First-principles data

Crystal; System; Method; Remark; log10(sr) at 300 °C, with sr the reactive sticking coefficient without blocking by the layer
the reaction HCHO* → CH2* + O* on Mo(110) precovered with 3.6 PF3 per nm²; 1.12 nm² cell; harmonic transition-state theory on rev-vdW-DF2; "this method missed its lab check on clean surfaces' barriers; any barrier to entering the layer is left out"; 0.0
Ru(CO)₄* dissociation into Ru(CO)₃* and CO* on Ru(0001) with 7.9 preadsorbed NH per nm²; surface cell area 1.02 nm²; harmonic transition-state theory on RPBE//rev-vdW-DF2; "the layer rearranges into a higher form than its reference, and a lower one may exist; may be too fast, as any rise to the separated fragments isn't counted"; -0.7
CH₃CH(CH₃)OH(ads) → CH₃CH(CH₂)OH(ads) + H(ads) on Me-amd-precovered (2.5 nm⁻²) Rh(111); 1.57 nm² cell, Me-amd: N,N'-dimethylacetamidinate; harmonic transition-state theory on RPBE//rev-vdW-DF2; "any barrier to entering the layer is left out; may be too fast, as any rise to the separated fragments isn't counted"; -17.9
(CH₃)₂NNH₂* dissociation into N(CH₃)₂* and NH₂* on Ir(111) with 2.9 preadsorbed PF₃ per nm²; surface cell area 1.03 nm²; harmonic transition-state theory on rev-vdW-DF2; "this method missed its lab check on clean surfaces' barriers; any barrier to entering the layer is left out; may be too fast, as any rise to the separated fragments isn't counted"; 0.0